1. aqueous conversion of [Ag(C2H4NO2)(H2O)2] (T-shaped, singlet, ligand bound by 1 amine N) to [Ag(C2H4NO2)(H2O)] (T-shaped, singlet, ligand bound by 1 amine N and 1 carboxyl O), balanced by liquid water; ligand, in any protonation state: glycinate: ωB97M-V/SMD//B3LYP-D4 with 12 explicit outer waters and a learned potential's vibrations (remark: not checked against measurements; unsure by about 10 kJ/mol) standard Gibbs free energy change at 25 °C 2.0 kJ mol⁻¹
2. aqueous conversion of [Pb(C6H4N3)(H2O)5]⁺ (roughly pentagonal pyramidal, singlet, ligand bound by 1 ring N) to [Pb(C6H4N3)(H2O)3]⁺ (seesaw, singlet, ligand bound by 1 ring N), balanced by liquid water; ligand, in any protonation state: benzotriazole: r2SCAN-D4/SMD//B3LYP-D4 with no outer waters (remark: not checked against measurements) standard Gibbs free energy change at 25 °C -10.6 kJ mol⁻¹
3. aqueous conversion of [Ag(NH3)(H2O)3]⁺ (roughly tetrahedral, singlet) to [Ag(NH3)(H2O)2]⁺ (T-shaped, singlet), balanced by liquid water: ωB97M-V/SMD//B3LYP-D4 with no outer waters (remark: not checked against measurements) standard Gibbs free energy change at 25 °C -6.7 kJ mol⁻¹
4. the aqueous conversion of [Fe(C2H6O7P2)(H2O)4] (octahedral, quintet, ligand bound by 2 phosphoryl O, protonated at alcohol O and phosphoryl O ×2) to [Fe(C2H6O7P2)(H2O)5] (octahedral, quintet, ligand bound by 1 phosphoryl O, protonated at alcohol O and phosphoryl O ×2), balanced by liquid water; ligand, in any protonation state: 1-hydroxyethane-1,1-diphosphonate: r2SCAN-D4/SMD//B3LYP-D4 with no outer waters (remark: not checked against measurements) standard Gibbs free energy change at 25 °C 16.8 kJ mol⁻¹